First-principles data

## Sc2GaAl3N6 (space group Cm), +1% uniaxial strain along [001]
DFT (LDA) results
electron band mass: 0.30 m_0

## GaAl2N3 (space group P3m1), +2% biaxial strain in the (0001) plane
DFT-PBE results
ΔE vs. the undeformed cell: 11.84 meV atom⁻¹
average in-plane stress (tensile positive): 8.445 GPa